First-principles data

Task: estimate the DFT-r2SCAN result for a Mg-on-Zn substitution (Mg_{Zn}) (6-fold site) in hexagonal Zn₂Sc (No. 194) (substituted fraction x = 1/24).
Answer: substitution energy 0.71 eV

Task: estimate the r2SCAN+rVV10 result for a Ge-on-Ni substitution (Ge_{Ni}) (site 1 of 2) in trilayer nickelate Ni₃La₄O₈ (substituted fraction x = 1/6) (remark: doubtful: the cells may be in different spin or electronic states, so their differences needn't come from the stated change).
Answer: substitution energy -0.33 eV

Q: What does TM give for an Au-on-Al substitution (Au_{Al}) (site 4 of 4) in monoclinic Al₈Mo₃ (No. 12) (substituted fraction x = 1/24) (remark: doubtful: it includes the strain energy of another functional's geometry)?
A: The substitution energy is 1.59 eV.

Q: What does r2SCAN+D3(BJ)-ATM give for a Sn-on-Pt substitution (Sn_{Pt}) in L12 Pt₃V (substituted fraction x = 1/24) (remark: doubtful: it includes the strain energy of another functional's geometry)?
A: The substitution energy is 0.12 eV.

Task: estimate the DFT-HSE06 result for an As-on-P substitution (As_{P}) in monoclinic Pt₃YP (No. 6) (substituted fraction x = 1/6).
Answer: substitution energy 0.89 eV

Task: estimate the DFT-HSE06 result for a Ni-on-Ag substitution (Ni_{Ag}) in chalcopyrite InAgSe₂ (substituted fraction x = 1/8) (remark: doubtful: it includes the strain energy of another functional's geometry).
Answer: substitution energy -0.12 eV

Q: What does DFT-r2SCAN give for a Fe-on-Ti substitution (Fe_{Ti}) (6-fold site) in epsilon-TiO (substituted fraction x = 1/18)?
A: The substitution energy is 3.46 eV.

Q: What does DFT-r2SCAN give for a Si-on-Al substitution (Si_{Al}) in cubic AlY₃N (No. 221) (substituted fraction x = 1/8)?
A: The substitution energy is -0.01 eV.

Task: estimate the rVV10 result for Pb substituting for Sn (site 2 of 2) in ZrTiSn2Se8 (P3m1) (1 in 6).
Answer: substitution energy 0.95 eV

Task: estimate the MS1 result for a Bi-on-As substitution (Bi_{As}) (3-fold site) in triclinic As₂Te₃ (No. 2) (substituted fraction x = 1/20) (remark: doubtful: it includes the strain energy of another functional's geometry).
Answer: substitution energy -0.36 eV

Q: What does HSE06+D3(BJ) give for a Se-on-Te substitution (Se_{Te}) in tetragonal Zr₃Te₂ (No. 139) (substituted fraction x = 1/10)?
A: The substitution energy is -0.79 eV.

Q: What does DFT-PBEsol give for Cd substituting for Zn (site 1 of 4) in MgZnSe2 (Cm) (1 in 8)?
A: The substitution energy is 0.21 eV.

Q: What does PET-OMat-S (machine-learned potential) give for a Bi-on-Te substitution (Bi_{Te}) (next to 1 In and 2 Sc) in monoclinic InScTe₃ (No. 9) (substituted fraction x = 1/18) (remark: doubtful: it includes the strain energy of another functional's geometry)?
A: The substitution energy is 1.76 eV.

Q: What does rev-vdW-DF2 give for Ni substituting for Ru in Mg3Ru2Ga3 (P-62m) (1 in 6) (remark: doubtful: it includes the strain energy of another functional's geometry)?
A: The substitution energy is -0.03 eV.

Q: What does TPSS give for an Al-on-Ge substitution (Al_{Ge}) (3-fold site) in rhombohedral ZrGe₂N₄ (No. 160) (substituted fraction x = 1/8) (remark: doubtful: it includes the strain energy of another functional's geometry)?
A: The substitution energy is -1.34 eV.

Q: What does DFT-PBEsol give for an In-on-Si substitution (In_{Si}) in stannite-type ZnCu₂SiTe₄ (substituted fraction x = 1/4)?
A: The substitution energy is -0.52 eV.

Q: What does optB88-vdW give for an Ag-on-Pt substitution (Ag_{Pt}) (next to 6 Al, 2 Ni and 4 Pt) in monoclinic Al₂NiPt₃ (No. 12) (substituted fraction x = 1/18) (remark: doubtful: it includes the strain energy of another functional's geometry)?
A: The substitution energy is 1.45 eV.

Q: What does DFT-HSE06 give for a Sb-on-Ge substitution (Sb_{Ge}) in cubic Ti₃Ge (No. 223) (substituted fraction x = 1/8)?
A: The substitution energy is -0.03 eV.

Task: estimate the DFT-r2SCAN result for a Cr-on-Mo substitution (Cr_{Mo}) (next to 2 Mo and 6 V) in rhombohedral Mo₄V₃ (No. 148) (substituted fraction x = 1/16).
Answer: substitution energy 0.56 eV

Task: estimate the PET-OMAD-S (machine-learned potential) result for a B-on-N substitution (B_{N}) (site 2 of 5) in orthorhombic Ti₅Zr₃N₈ (No. 22) (substituted fraction x = 1/16).
Answer: substitution energy 2.67 eV

Task: estimate the DFT-PBEsol result for a Zr-on-Ta substitution (Zr_{Ta}) (site 2 of 2) in monoclinic Ta₂ScLuO₈ (No. 3) (substituted fraction x = 1/4).
Answer: substitution energy 1.31 eV

Task: estimate the DFT (LDA) result for a P-on-Si substitution (P_{Si}) (site 2 of 5) in monoclinic Sn₂Si₅ (No. 12) (substituted fraction x = 1/30) (remark: doubtful: it includes the strain energy of another functional's geometry).
Answer: substitution energy 0.38 eV

Task: estimate the DFT-r2SCAN result for a Zr-on-Ti substitution (Zr_{Ti}) in cubic Al₁₆Rh₇Ti₆ (No. 225) (substituted fraction x = 1/6).
Answer: substitution energy -0.48 eV

Task: estimate the PET-OMat-S (machine-learned potential) result for a Ge-on-N substitution (Ge_{N}) (site 4 of 6) in triclinic MoSrN₃ (No. 1) (substituted fraction x = 1/18).
Answer: substitution energy 4.02 eV

Q: What does DFT-r2SCAN give for a Cu-on-Au substitution (Cu_{Au}) in tetragonal Au₂LaGe₂ (No. 139) (substituted fraction x = 1/10)?
A: The substitution energy is 0.12 eV.

Q: What does AM05 give for a Ge-on-Al substitution (Ge_{Al}) in tetragonal Al₄RhIr₃ (No. 139) (substituted fraction x = 1/16) (remark: doubtful: it includes the strain energy of another functional's geometry)?
A: The substitution energy is 2.09 eV.

Q: What does DFT-r2SCAN give for an In-on-Zr substitution (In_{Zr}) in monoclinic ZrRb₂Cl₄Br₂ (No. 12) (substituted fraction x = 1/4)?
A: The substitution energy is 5.77 eV.

Task: estimate the DFT-r2SCAN result for Sb substituting for Pb in Na2Pb2S3 (P-1) (1 in 10).
Answer: substitution energy 1.58 eV

Q: What does DFT-PBEsol give for a Ni-on-Pt substitution (Ni_{Pt}) in A15 PtNb₃ (substituted fraction x = 1/8)?
A: The substitution energy is 1.41 eV.

Task: estimate the PET-OMAD-S (machine-learned potential) result for an Al-on-Si substitution (Al_{Si}) (6-fold site) in rhombohedral Ni₃Si₄ (No. 166) (substituted fraction x = 1/16).
Answer: substitution energy -0.08 eV

Task: estimate the MACE-MPA-0 (machine-learned potential) result for Ag substituting for Ni (11-fold site) in Ni5Si2 (P2/m) (1 in 20).
Answer: substitution energy 1.44 eV

Q: What does DFT-r2SCAN give for a Bi-on-In substitution (Bi_{In}) in tetragonal InAgTe₂ (No. 122) (substituted fraction x = 1/10)?
A: The substitution energy is 1.28 eV.